Within DFT (PBEsol), Sc3Ni4Si4 (Immm) is found to have a magnetic moment per atom of 0.00 μB per atom.
KNi₂O₄ (R3̄m, No. 166) was studied in r2SCAN+rVV10, where its volume per atom equals 12.3 A^3/atom.